DFT results

Formula, Space group, Case, Functional, Remark, Result
Zr8MnNi, C2/m, 2 + 2 superlattice, DFT-r2SCAN, "doubtful: the cells may differ in a second way, such as a distortion that only some of them made, so their differences needn't come from the stated change", mean distance from Ni to its 8 nearest neighbours 2.812 Å
monoclinic Pd2NiPtSi2, "P2_1/m, no. 11", 4/4 SL, DFT-r2SCAN, -, mean distance from Ni to its 8 nearest neighbours 2.425 Å; mean distance from Pt to its 8 nearest neighbours 2.551 Å